PET-OMat-S (machine-learned potential) predicts that rhombohedral MgZn₆S₇ (space group R3m) has a volume per atom of 21 Å³/atom.
mBEEF predicts that TaFePtPd (space group I-4m2) has a volume per atom of 14 Å³/atom.
r2SCAN+rVV10 predicts that VCu7 (space group Fm-3m) has a calculated electronic band gap of 0.0 eV.
r2SCAN gives V4Cr (space group R-3m) (at 12 GPa) a frequency of the lowest Γ-point optical mode (negative values denote imaginary frequencies) of 236.0 cm-1.
r2SCAN gives monoclinic Ta₄NiIr₇ (space group C2/m) (under biaxial strain of -2% in the (001) plane) a volume per atom of 15 Å³/atom.
EAM (force field) gives Ni2Cu2Al (space group I4/mmm) (remark: without LO-TO splitting) an ω_max(Γ) of 281 cm-1.
HSE06 predicts that monoclinic ScSbO₄ (space group P2₁/c) has an electron band mass of 0.46 m₀.
r2SCAN predicts that tetragonal FrK₂TaO₄ (space group I4̄2m) has a ΔEf of -2.4 eV per atom.